Calculated properties

With PET-OMAD-S (machine-learned potential), we obtain for an Au substitutional (Au$_\text{Ag}$) in cubic elemental silver (Fm$\bar{3}$m) (1 out of 27) a ΔE$_{sub}$ of -0.15 eV.
Calculations on a (100) slab of AgCuAl (slab thickness of about 8 Å) with PBE yield a lattice constant a of 3.156 angstrom, a length of lattice vector b of 8.908 angstrom, an average nearest-neighbor distance ⟨d$_{NN}$⟩ of 2.582 angstrom and a thickness d from the bottommost to the topmost atom of 6.422 angstrom.
Calculations on trigonal BaCdAlSi$_2$ (P3m1) with PBE yield a lattice constant a of 4.371 angstrom and a c lattice constant of 7.861 angstrom.
With r2SCAN, we obtain for rhombohedral Cd$_2$Al$_4$S$_7$O (R3m) a V/N of 18.1 Å3/atom.
With r2SCAN, we obtain for the (10$\bar{1}$0) surface of hexagonal Hf$_3$CN$_2$ (P6$_3$22) (t$_{film}$ = 4.7 Å) (remark: doubtful: it includes the strain energy of another functional's geometry) a surface energy γ of 3.26 J/m^2.
Calculations on a sheet of YBr (P-3m1) (1 layer) with rVV10 yield an E$_{vac}$ − E$_F$ of 4.75 eV.
Calculations on the (100) surface of ferroelectric orthorhombic hafnium dioxide (t$_{film}$ = 7.9 Å) with PBE yield a surface energy γ of 1.14 J/m^2.
Calculations on Al substituting for Ge in SnGeSiN4 (Imma) (1 in 4) with r2SCAN yield a ΔE$_{sub}$ of -1.40 eV.